Computed values

Q: What does HISS give for In4Al4PAs7 in R3m?
A: The calculated width of the largest electronic gap close to E<sub>F</sub> is 1.661 eV and the calculated E<sub>gap</sub> (HOMO-LUMO) is 1.661 eV.

Task: estimate the r²SCAN+rVV10 result for the (11-20) surface of hexagonal CuSe<sub>2</sub> in P6<sub>3</sub>/mmc, No. 194 (9.5 Å thick layer).
Answer: surface energy σ 0.54 J/m^2

Task: estimate the r²SCAN+D3(BJ) result for monoclinic Ga<sub>4</sub>In<sub>4</sub>Se<sub>5</sub>Te<sub>3</sub> in Pm, No. 6.
Answer: calculated width of the largest electronic gap close to E<sub>F</sub> 0.816 eV and calculated E<sub>gap</sub> (HOMO-LUMO) 0.816 eV

Q: What does TPSS give for monoclinic SnAu<sub>3</sub>Ag<sub>2</sub> in C2, No. 5?
A: The calculated energy gap is 0.00 eV.